{"formula": "MoO4Ta(100) slab", "sg": "Cmmm, No. 65", "case": "13.9 Å film", "xc": "DFT (r2SCAN)", "surface energy per unit area [J/m²]": 0.92}
{"formula": "Ga2InRhSc4(11-20) slab", "sg": "R-3m, No. 166", "case": "11.8 Å film", "xc": "r²SCAN+rVV10+SOC", "remark": "doubtful: it includes the strain energy of another functional's geometry", "surface energy per unit area [J/m²]": 1.31}
{"formula": "C3HfTaV(110) slab", "sg": "I4mm, No. 107", "case": "4.4 Å film", "xc": "SOGGA", "remark": "doubtful: it includes the strain energy of another functional's geometry", "surface energy per unit area [J/m²]": 1.95}
{"formula": "MgScCu2", "sg": "P63/mmc", "case": "(10-10) surface, 7.6 Å film", "xc": "DFT (PBEsol)", "surface energy per unit area [J/m²]": 1.71}
{"formula": "Ba3CaSr2(100) slab", "sg": "Cmmm, No. 65", "case": "13.3 Å film", "xc": "DFT (r2SCAN)", "surface energy per unit area [J/m²]": 0.36}
{"formula": "GaMg4Pt2Si(11-20) slab", "sg": "P-6m2, No. 187", "case": "6.5 Å film", "xc": "DFT (r2SCAN)", "surface energy per unit area [J/m²]": 1.21}
{"formula": "Be2CaN2(100) slab", "sg": "I4/mcm, No. 140", "case": "11.1 Å film", "xc": "PET-OMat-S+D3(BJ) (machine-learned potential)", "surface energy per unit area [J/m²]": 2.92}
{"formula": "N3Sr2Ta(001) slab", "sg": "C2/c, No. 15", "case": "18.7 Å film", "xc": "r²SCAN+SOC", "remark": "doubtful: it includes the strain energy of another functional's geometry", "surface energy per unit area [J/m²]": 0.98}
{"formula": "Cd2HgS3(010) slab", "sg": "Cmc2_1, No. 36", "case": "10.8 Å film", "xc": "vdW-DF2", "remark": "doubtful: it includes the strain energy of another functional's geometry", "surface energy per unit area [J/m²]": 0.40}
{"formula": "RuSeSn(010) slab", "sg": "P2_1/c, No. 14", "case": "9.4 Å film", "xc": "DFT (PBEsol)", "surface energy per unit area [J/m²]": 0.91}
{"formula": "CrNaSe2(11-20) slab", "sg": "R3m, No. 160", "case": "3.7 Å film", "xc": "DFT (LDA)", "remark": "doubtful: it includes the strain energy of another functional's geometry", "surface energy per unit area [J/m²]": 0.61}
{"formula": "Co3NiPt3(11-20) slab", "sg": "R3m, No. 160", "case": "6.6 Å film", "xc": "DFT (r2SCAN)", "surface energy per unit area [J/m²]": 2.05}
{"formula": "LaCo2SiP", "sg": "I4mm", "case": "(100) surface, 5.9 Å film", "xc": "MACE-MPA-0 (machine-learned potential)", "surface energy per unit area [J/m²]": 1.50}
{"formula": "Ta2Ti2Zn(100) slab", "sg": "Fmmm, No. 69", "case": "5.2 Å film", "xc": "DFT (r2SCAN)", "surface energy per unit area [J/m²]": 2.20}
{"formula": "Ag2S(001) slab", "sg": "P2_12_12_1, No. 19", "case": "10.6 Å film", "xc": "SOGGA", "remark": "doubtful: it includes the strain energy of another functional's geometry", "surface energy per unit area [J/m²]": 0.49}
{"formula": "NbTa4W(101) slab", "sg": "P4/mmm, No. 123", "case": "9.3 Å film", "xc": "hybrid DFT (HSE06)", "remark": "doubtful: it includes the strain energy of another functional's geometry", "surface energy per unit area [J/m²]": 2.98}